Calculations on V2P5O16 (P2/c, No. 13) with r2SCAN yield a saturation magnetic polarisation J_s of 0.11 T and a spin polarization at the Fermi level of 100 %.
Calculations on hollandite KCr4O8 with r2SCAN yield a saturation magnetic polarisation J_s of 0.75 T and a spin polarization at the Fermi level of 100 %. When it is measured, the saturation moment per atom is 0.68 μB.
With r2SCAN, we obtain for CaPt2O4 (P4_2/mmc, No. 131) a saturation magnetic polarisation J_s of 0.068 T and a spin polarization at the Fermi level of -26 %.
Calculations on Pt3AlO8 (R-3m, No. 166) with r²SCAN+rVV10 yield a saturation magnetic polarisation J_s of 0.085 T and a spin polarization at the Fermi level of -88 %.
Calculations on pyrochlore Lu2V2O7 (Fd-3m) with r2SCAN yield a saturation magnetic polarisation J_s of 0.19 T and a spin polarization at the Fermi level of 100 %. As measured, it has a saturation moment per atom of 0.169 μB (pyrochlore, 4.2 K).
Calculations on Ruddlesden–Popper La4Co3O10 (P21/c) with r2SCAN yield a saturation magnetic polarisation J_s of 0.28 T and a spin polarization at the Fermi level of 100 %.
Calculations on NiPt2O6 (P-31m, No. 162) with r2SCAN yield a saturation magnetic polarisation J_s of 0.49 T and a spin polarization at the Fermi level of -99 %.